Formula	Symmetry	Method	Remark	max. atomic spin moment ms [μB]
Na4Cu2CrO6	Cm	PBE+U	-	2.910
CrMnTe₂	P-3m1, no. 164	HSEsol	-	4.289
NiSb₂F₁₂	I-42d, no. 122	r²SCAN	-	1.810
Na₂MnV₃O₈	R3, no. 146	LAK	not the ground state	4.369